Q: What does r2SCAN+D3(BJ) give for PS3F in #7?
A: The volume per atom is 22.3 Å³ per atom.

Q: What does GGA-PBEsol give for Nb2W2C3 in #12?
A: The volume per atom is 11.7 Å³ per atom.

Q: What does PET-OMAD-S (machine-learned potential) give for GaKSe2 in #122?
A: The min. optical phonon freq. at Γ (imag. as negative) is 42.72 1/cm.

Q: What does MACE-MPA-0 (machine-learned potential) give for Al8C2S7O in #8 ((010) in-plane biaxial strain of -1.5%)?
A: The total energy per atom referenced to zero strain is 2.869 meV atom⁻¹ and the mean biaxial stress (tension positive) is -1.629 GPa.

Task: estimate the r2SCAN meta-GGA result for W3Mo4 in I4/mmm.
Answer: bulk modulus B0 292 GPa

Q: What does DFT-LDA give for KInP2S7 in C2 (at 2 GPa)?
A: The calculated lowest direct band-gap energy E_dir is 2.005 eV.

Task: estimate the HSE06 hybrid DFT result for Sn3Ba4Ge9 in #8 (uniaxial strain ε = -0.8% along [001]).
Answer: volume per atom 26.3 Å³ per atom

Q: What does GGA-PBEsol give for Hf3RhCo2Al3 in P-62m (remark: without LO-TO splitting)?
A: The ω_max(Γ) is 361 1/cm.

Task: estimate the AM05 result for Bi2Ca4O in #139 (+4.5% (100) biaxial strain, out-of-plane dimension fixed).
Answer: calculated bandgap energy 0.69 eV

Q: What does rev-vdW-DF2 give for Lu2S3 in #166 ((0001) in-plane biaxial strain of -1%)?
A: The harmonic mean of the directional hole effective masses is 0.715 m_0, the total energy per atom referenced to zero strain is 2.108 meV atom⁻¹ and the mean biaxial stress (tension positive) is -1.270 GPa.

Task: estimate the rev-vdW-DF2 result for GaAlS3 in Cmc21.
Answer: calculated lowest direct band-gap energy E_dir 2.530 eV

Task: estimate the r2SCAN meta-GGA result for Pb5SSe2Te2 in #166 (ordered R-3m structure with 29% unlike-atom pairs).
Answer: unit-cell parameter a 4.441 Å, unit-cell parameter c 54.30 Å, volumetric mass density 7.956 g cm⁻³ and average nearest-neighbor distance 3.116 Å

Task: estimate the rev-vdW-DF2 result for ZrSnSe3Te in #6.
Answer: volume per atom 27.9 Å³ per atom

Q: What does HSE06+D3(BJ) give for TaSnTiS6 in #156 (at the lattice parameters of TiSnTaSe6)?
A: The D(E) averaged from about 0.2 eV below to about 0.2 eV above EF is 0.287 states/eV per atom.

Task: estimate the r2SCAN meta-GGA result for Ga2AuBa in #63.
Answer: volume per atom 24.8 Å³ per atom

Task: estimate the BEEF-vdW result for SnReMo2S8 in #6.
Answer: D(E) averaged from about 0.4 eV below to about 0.4 eV above EF 0.296 states/eV per atom

Task: estimate the r2SCAN meta-GGA result for Mo2ZrSiC4 in #156 ((11-20) in-plane biaxial strain of -0.5%).
Answer: D(E) averaged from about 0.2 eV below to about 0.2 eV above EF 0.325 states/eV per atom, total energy per atom referenced to zero strain 0.602 meV atom⁻¹ and mean biaxial stress (tension positive) -1.454 GPa

Q: What does HISS give for Ti2N2S in #36 (uniaxial strain ε = +2% along [001])?
A: The calculated lowest direct band-gap energy E_dir is 2.597 eV.

Q: What does r2SCAN meta-GGA give for VNb4C3 in #194 (at the lattice parameters of Nb4AlC3)?
A: The average nearest-neighbor distance is 2.286 Å and the mean distance between the vanadium site and the 12 closest atoms is 3.010 Å.

Q: What does GGA-PBEsol give for RuLaNa2O6 in #225?
A: The D(E) averaged from about 0.2 eV below to about 0.2 eV above EF is 0.391 states/eV per atom.

Task: estimate the MS1 result for Pb5Ge2Sn3 in #44.
Answer: D(E) averaged from about 0.2 eV below to about 0.2 eV above EF 0.207 states/eV per atom

Task: estimate the r2SCAN meta-GGA result for Ga2In2PSb3 in #115.
Answer: volumetric mass density 5.375 g cm⁻³, average nearest-neighbor distance 2.637 Å, unit-cell parameter a 4.367 Å, unit-cell parameter c 12.40 Å and mean distance between the gallium site and the 4 closest atoms 2.660 Å

Task: estimate the PET-MAD-S 1.6+D3(BJ) (machine-learned potential) result for CCl3F3Sn in C2/m.
Answer: volume per atom 23.2 Å³ per atom

Q: What does DFT-LDA give for Ti2WO6 in #5?
A: The D(E) averaged from about 0.2 eV below to about 0.2 eV above EF is 0.697 states/eV per atom and the maximum site-projected spin moment is 0.000 Bohr magnetons.

Task: estimate the GGA-PBEsol result for Pd3Mn2Ge in #164 (under 6 GPa pressure).
Answer: elastic stiffness coefficient c44 28.11 GPa and maximum site-projected spin moment 3.848 Bohr magnetons

Task: estimate the r2SCAN meta-GGA result for BeHg3CdSe5 in #44.
Answer: volume per atom 26.6 Å³ per atom

Q: What does GGA-PBEsol give for MnMgSe2 in #115 ((001) in-plane biaxial strain of -1%)?
A: The mean biaxial stress (tension positive) is -0.435 GPa.

Task: estimate the PET-OMat-S (machine-learned potential) result for V2NiCoSb4 in #162.
Answer: volume per atom 18.4 Å³ per atom

Q: What does AM05 give for AlIn5NAs5 in #8?
A: The D(E) averaged from about 0.4 eV below to about 0.4 eV above EF is 0.127 states/eV per atom.

Task: estimate the PET-MAD-S 1.6 (machine-learned potential) result for RaN2 in #15 ((010) in-plane biaxial strain of -0.75%).
Answer: total energy per atom referenced to zero strain 0.388 meV atom⁻¹ and mean biaxial stress (tension positive) -0.389 GPa

Task: estimate the rVV10 result for C4H6Te4 in #14.
Answer: volume per atom 15.7 Å³ per atom

Q: What does r2SCAN meta-GGA give for In4B3N2As5 in #160?
A: The volumetric mass density is 6.031 g cm⁻³, the average nearest-neighbor distance is 2.224 Å, the unit-cell parameter a is 3.146 Å, the unit-cell parameter c is 86.20 Å and the average distance from the B site to its first coordination shell is 1.902 Å.